First-principles data

When wurtzite-stannite Cu$_{2}$HgGeS$_{4}$ is calculated with r²SCAN-L, the calculated max. energy gap near E$_{F}$ is 0.232 eV and the calculated electronic gap between occupied and empty levels is 0.232 eV. In experiments on Cu2HgGeS4 (Pmn21), the band gap is 1.6 eV (high-temperature orthorhombic).

We ran BLYP on a neutral Fe vacancy defect in CdFe$_{2}$O$_{4}$ (cadmium iron oxide) (No. 141) (supercell size: 28 atoms, reference: pure elements) (remark: doubtful: it includes the strain energy of another functional's geometry) and found that its formation energy is 2.9 eV.

When a (001)-oriented surface of ScFe$_{4}$Si$_{2}$ (No. 136) (9.3 Å thick) is calculated with PBEsol, the workfunction is 4.7 eV.

When Ga4SiGeSe2 (I-4) is calculated with HSE06, the calculated band gap E$_{g}$ is 1.5 eV.

We ran WC on a (110)-oriented surface of Ti$_{2}$Pt$_{2}$GaSb (No. 122) (10.7 Å thick) and found that its workfunction is 3.9 eV.

We ran HSE06 on PtPdGe$_{2}$ (No. 31) and found that its N(E) within ~0.4 eV of E$_{F}$ is 0.233 states/eV per atom.

When a (100)-oriented surface of MgHf$_{2}$Ni$_{2}$ (No. 127) (3.6 Å thick) is calculated with HSE06, the N(E) within ~0.2 eV of E$_{F}$ is 0.664 states/eV per atom.

We ran r²SCAN+D3(BJ) on Bi substituting for Sn (site 3 of 3) in NbSn3S7Se (P3m1) (1 in 9) and found that its N(E) within ~0.4 eV of E$_{F}$ is 0.228 states/eV per atom.

We ran r²SCAN on the (110) surface of ScGa2N3 (Cmc21) (9.7 Å film) and found that its calculated direct gap E$_{g}$,dir is 2.604 eV.

When ZnBi$_{2}$O$_{6}$ (No. 162) is calculated with PBEsol+U, the N(E) within ~0.2 eV of E$_{F}$ is 0.317 states/eV per atom.

When a neutral Ca vacancy defect in SrCaCu$_{2}$P$_{2}$ (No. 164) (24-atom host supercell) is calculated with HSE06, the N(E) within ~0.4 eV of E$_{F}$ is 0.172 states/eV per atom.

When a S dopant on an As site (next to 2 B) in In$_{2}$GaBAs$_{4}$ (No. 25) (sublattice concentration 1/16) is calculated with PBEsol+D3(BJ) (remark: doubtful: it includes the strain energy of another functional's geometry), the energy of substitution is -0.8 eV.

We ran r²SCAN on AgAu$_{3}$Cu$_{2}$Ga$_{4}$ (No. 38) and found that its cell volume per atom is 16 Å³/atom.

When RhCo$_{4}$ (No. 139) is calculated with MACE-MPA-0 (machine-learned potential), the elastic stiffness coefficient c$_{44}$ is 145.1 GPa, the Poisson's ratio (Hill) is 0.289, the longitudinal sound speed in the polycrystalline material is 6.035 km s⁻¹, the polycrystalline transverse sound velocity is 3.288 km s⁻¹ and the Debye temperature from elastic constants is 480.6 K.

When a (110)-oriented surface of AuCu$_{2}$ (No. 139) (4.3 Å thick) is calculated with HSE06, the N(E) within ~0.2 eV of E$_{F}$ is 0.277 states/eV per atom.

When a Fe dopant on a Ru site in RuB (ruthenium monoboride) (No. 71) (12.5% Fe substitution) is calculated with HSE06, the N(E) within ~0.4 eV of E$_{F}$ is 0.241 states/eV per atom.

We ran PBEsol on a (100)-oriented surface of ThCuAsO (No. 129) (3.9 Å thick) and found that its workfunction is 3.8 eV.

When the (010) surface of Ca3Zn2Ge4 (C2/m) (4.2 Å film) is calculated with HISS, the workfunction is 3.2 eV.

We ran WC on TaWNb$_{2}$Co$_{6}$Al$_{6}$ (No. 107) (remark: doubtful: it includes the strain energy of another functional's geometry) and found that its enthalpy of formation is -0.2 eV atom⁻¹.

We ran LDA on Y$_{5}$NiAu$_{4}$ (No. 123) and found that its N(E) within ~0.2 eV of E$_{F}$ is 0.656 states/eV per atom.

We ran r²SCAN on L12 Fe$_{3}$Pt (No. 221) and found that its N(E) within ~0.4 eV of E$_{F}$ is 0.850 states/eV per atom, its spin polarization ratio near the Fermi energy is -75.66 % and its largest atomic spin magnetic moment is 3.092 Bohr magnetons. As measured, it has an ordered moment of 2.7 μB (Cu3Au type, for Fe, 4.2 K, atomically ordered).

When the (10-11) surface of Co3Cu2 (R-3m) (4.3 Å film) is calculated with r²SCAN, the net spin moment is 1.1 μ_B/atom.

We ran HSE03+SOC on a (001)-oriented surface of CsAuTe (No. 51) (7.3 Å thick) and found that its conduction band minimum below the vacuum level is 1.9 eV.

We ran HSE06 on a neutral Pd interstitial in LaPdCd (P31m) (27-atom cell) and found that its N(E) within ~0.4 eV of E$_{F}$ is 0.548 states/eV per atom.